* K2Na2ThO4 (space group C2/m), (001)-oriented surface, 14.2-Å-thick slab: rMS-RPBEl computed Eg (direct) 1.599 eV
* Nb4MoS10 (space group R3m), neutral vacancy on the Nb sublattice (V_Nb) (site 4 of 4), calculated in a cell of 45 atoms: r2SCAN+D3(BJ) density of states N(E) averaged over approximately EF ± 0.4 eV 0.472 states/eV per atom
* CaYAgS3 (space group P21/m), (010)-oriented surface, 7.8-Å-thick slab: HSEsol computed bandgap energy 2.72 eV
* Mn2ZnC (space group R3m), (11-20) surface, 4.2 Å film: DFT (PBEsol) surface formation energy 2.39 J/m²
* Sr4MoAlO8 (space group Cmmm), neutral vacancy on the Sr sublattice (V_Sr) (site 1 of 2), calculated in a cell of 28 atoms: r2SCAN meta-GGA average nearest-neighbor outward relaxation at the defect site 0.094 Å, maximum atomic displacement in the host lattice 0.194 Å
* AgGeAsO5 (space group C2/c), neutral O vacancy (site 2 of 3), 32-atom cell, from the pure elements: HSE06 hybrid DFT (remark: doubtful: it includes the strain energy of another functional's geometry) E_f 1.97 eV
* Cd3Hg2Se3S2 (space group Cm): PET-MAD-S 1.6 (machine-learned potential) bulk modulus K 51 GPa
* CrB-type WB: r2SCAN meta-GGA density of states N(E) averaged over approximately EF ± 0.4 eV 0.364 states/eV per atom